the reaction Rh(acac)(CO)2* + O* → Rh(CO)2* + CH3C(O)2CHC(CH3)O* on Rh(111) (acac: acetylacetonate) was studied in optB88-vdW//rev-vdW-DF2 (remark: the same calculation in rev-vdW-DF2 missed its lab check; the saddle is only one stage's, and another may be higher; DFT didn't follow the whole path), where its activation energy Ea (reference: reactants adsorbed separately) equals 1.66 eV. Within rev-vdW-DF2, the elementary step MoBr2* + H* → MoBr* + HBr* on Mo(110) (remark: this method missed its lab check; probably too high; only an estimate, as no saddle converged; the top lies below the separated reactants or products) is found to have an activation energy Ea (reference: reactants adsorbed separately) of 2.23 eV. the reaction Ru(EtCp)(dmpd)* + O* → Ru(dmpd)* + cyclo[C(CH2CH3)(O)CHCHCHCH]* on Ru(10-15) (dmpd: 2,4-dimethylpentadienyl) was studied in RPBE//rev-vdW-DF2 (remark: the saddle is only one stage's, and another may be higher; a lower path, on which other bonds change too, may exist; the barrier may be far too high, as the path may not begin at the reactant's lowest pose; DFT didn't follow the whole path), where its activation energy Ea (reference: reactants adsorbed separately) equals 3.10 eV. Within r2SCAN+rVV10//rev-vdW-DF2, the elementary step Ir(CH2CHCH2)3* + O* → Ir(CH2CHCH2)2(CH2CHCH)* + OH* on Ir(211) (remark: the same calculation in rev-vdW-DF2 missed its lab check) is found to have an activation energy Ea (reference: reactants adsorbed separately) of 2.13 eV.